DFT results

BaTlSe6I (P-6m2) was studied in HSE06, where its mean atomic volume equals 36.8 Å³ per atom.

Hg2Zn3STe4 (R3m) was studied in r²SCAN+rVV10, where its mean atomic volume equals 28.8 Å³ per atom.